Simulation summary

r2SCAN+D3(BJ) run on trigonal SSeTe2Zr2 [P3m1], -0.8% [11-20] uniaxial strain (remark: without LO-TO splitting) finished: top optical phonon = 313 cm⁻¹
r2SCAN+D3(BJ)-ATM run on orthorhombic PdRb2SSe [Imm2] (remark: without LO-TO splitting) finished: top optical phonon = 309 cm⁻¹